Q: What does DFT (PBEsol) give for perovskite-phase BaTiO3 with Ge occupying 1 of the Ti sites in 8 formula units (stress-free, space group R3m, pseudocubic axes a ≤ b ≤ c, single domain at 0 K and fixed strain) (remark: the same calculation in r2SCAN+rVV10 missed its lab check; the cell is polar, so this may be a frozen ferroelectric's response)?
A: The lowest principal static dielectric constant is 52.8, the intermediate principal component of the diagonalized static dielectric tensor is 85.0 and the static dielectric constant εs (largest principal component) is 85.0.

Task: estimate the DFT-LDA result for anatase TiO2 with 2 Y for Ti and 1 Mo for Ti in 8 formula units (lowest arrangement found, stress-free, space group P1, the ideal anatase cell's axes a ≤ b, single domain at 0 K and fixed strain) (remark: the same calculation in r2SCAN+rVV10 missed its lab check; the anatase cell is partly reconstructed; the cell is polar, so this may be a frozen ferroelectric's response).
Answer: lowest principal static dielectric constant 16.0, intermediate principal component of the diagonalized static dielectric tensor 27.2 and static dielectric constant εs (largest principal component) 93.1

Q: What does DFT-LDA give for rutile TiO2 codoped with 1 Bi_Ti and 1 F_O per 8 f.u. (lowest arrangement found, stress-free, space group Cm, the ideal rutile cell's axes a ≤ b, single domain at 0 K and fixed strain) (remark: the same calculation in r2SCAN+rVV10 missed its lab check; undoped rutile TiO2 comes out much too soft)?
A: The lowest principal static dielectric constant is 28.8, the intermediate principal component of the diagonalized static dielectric tensor is 62.3 and the static dielectric constant εs (largest principal component) is 65.7.

Task: estimate the DFT (PBEsol) result for rutile TiO2 with 2 La for Ti and 1 O vacancy in 8 formula units (lowest arrangement found, (110) film at 0% biaxial strain, space group P1, the ideal rutile cell's axes a ≤ b, single domain at 0 K and fixed strain) (remark: the same calculation in r2SCAN+rVV10 missed its lab check; the rutile cell is partly reconstructed; for one orientation of the dopants; undoped rutile TiO2 comes out much too soft).
Answer: lowest principal static dielectric constant 13.6, intermediate principal component of the diagonalized static dielectric tensor 33.6 and static dielectric constant εs (largest principal component) 34.4

Task: estimate the r²SCAN+rVV10 with PBEsol's Born charges and ε∞ result for Ruddlesden-Popper Sr3Ti2O7 ((001) film clamped to the lattice of SrMoO3, space group Fmm2, the ideal Ruddlesden-Popper cell's axes a ≤ b, single domain at 0 K and fixed strain) (remark: this method missed its lab check; functionals give different space groups; the cell is polar, so this may be a frozen ferroelectric's response).
Answer: lowest principal static dielectric constant 24.0, intermediate principal component of the diagonalized static dielectric tensor 114 and static dielectric constant εs (largest principal component) 220

Q: What does DFT-LDA give for a B1-SrO/B1-BaO (111) superlattice (1 and 1 cation planes in turn, stress-free, space group R-3m, pseudocubic axes a ≤ b ≤ c, single domain at 0 K and fixed strain) (remark: not checked against measurements)?
A: The lowest principal static dielectric constant is 32.5, the intermediate principal component of the diagonalized static dielectric tensor is 34.4 and the static dielectric constant εs (largest principal component) is 34.4.

Task: estimate the DFT-LDA result for perovskite-phase SrTiO3 with Ba occupying 1 of the Sr sites in 4 formula units ((111) film at +2% biaxial strain, space group Pm, pseudocubic axes a ≤ b ≤ c, single domain at 0 K and fixed strain) (remark: the same calculation in r2SCAN+rVV10 missed its lab check; for one orientation of the dopants; the cell is polar, so this may be a frozen ferroelectric's response; its symmetry isn't settled; omits the quantum motion that keeps real SrTiO3 non-polar).
Answer: lowest principal static dielectric constant 67.2, intermediate principal component of the diagonalized static dielectric tensor 97.4 and static dielectric constant εs (largest principal component) 224

Q: What does r²SCAN+rVV10 with PBEsol's Born charges and ε∞ give for the perovskite phase of YAlO3 (stress-free, space group Pnma, pseudocubic axes a ≤ b ≤ c, single domain at 0 K and fixed strain)?
A: The lowest principal static dielectric constant is 16.2, the intermediate principal component of the diagonalized static dielectric tensor is 16.4 and the static dielectric constant εs (largest principal component) is 17.4.

Task: estimate the DFT (PBEsol) result for SrHfO3 perovskite (2 Ga_Hf + 1 O vacancy per 8 f.u.) (lowest arrangement found, stress-free, space group Amm2, pseudocubic axes a ≤ b ≤ c, single domain at 0 K and fixed strain) (remark: the same calculation in r2SCAN+rVV10 missed its lab check; the cell is polar, so this may be a frozen ferroelectric's response; its symmetry isn't settled).
Answer: lowest principal static dielectric constant 22.3, intermediate principal component of the diagonalized static dielectric tensor 30.9 and static dielectric constant εs (largest principal component) 40.1

Q: What does DFT (PBEsol) give for the perovskite phase of NaTaO3 ((001) film at -1% biaxial strain, space group Pnma, pseudocubic axes a ≤ b, single domain at 0 K and fixed strain) (remark: the same calculation in r2SCAN+rVV10 missed its lab check; the soft mode is very sensitive to the pseudopotentials)?
A: The lowest principal static dielectric constant is 104, the intermediate principal component of the diagonalized static dielectric tensor is 116 and the static dielectric constant εs (largest principal component) is 280.

Task: estimate the DFT (PBEsol) result for perovskite-phase BaTiO3 with Zr occupying 3 of the Ti sites in 8 formula units (one quasi-random cell, stress-free, space group Cm, pseudocubic axes a ≤ b ≤ c, single domain at 0 K and fixed strain) (remark: the same calculation in r2SCAN+rVV10 missed its lab check; the cell is polar, so this may be a frozen ferroelectric's response).
Answer: lowest principal static dielectric constant 45.1, intermediate principal component of the diagonalized static dielectric tensor 56.6 and static dielectric constant εs (largest principal component) 61.0

Task: estimate the DFT-LDA result for the perovskite phase of NdInO3 (stress-free, space group Pnma, pseudocubic axes a ≤ b ≤ c, single domain at 0 K and fixed strain).
Answer: lowest principal static dielectric constant 17.8, intermediate principal component of the diagonalized static dielectric tensor 20.8 and static dielectric constant εs (largest principal component) 23.9